{"compound": "gaseous Zr(NEt2)2", "system": "name: bis(diethylamido)zirconium", "method": "ωB97M-V//ωB97X-D3(BJ)", "remark": "a ground state's spin is unsure; spin-contaminated", "weight of Zr-centered 4d orbitals in the vertical-ionization hole orbital [%]": 47, "proportion of the orbital losing an electron on vertical ionization that is not described by the free atoms' occupied shells [%]": 4}